Simulation summary

crystal; symmetry; case; theory; remark; result
rhombohedral Pb2STe(11-20) surface; R3m; 8.5 Å thick film; HISS; -; computed Eg (direct) 2.094 eV
Sc3Cu; Immm; -; r²SCAN; -; "a 3.372 Å; b-axis length 4.827 Å; cell length c 10.22 Å; ρ_calc 3.960 g/cm3; mean nearest-neighbour distance 2.770 Å; minimum atomic pair distance r_min 2.712 Å"
Mg4AuCu; I422; neutral Au vacancy, 48-atom cell; HSE; -; density of states within about 0.4 eV of the Fermi energy 0.325 states/eV per atom
tetragonal PbSnSe2(100) surface; P4/nmm; 4.4 Å thick film; HSE; doubtful: it includes the strain energy of another functional's geometry; surface energy 0.13 J/m^2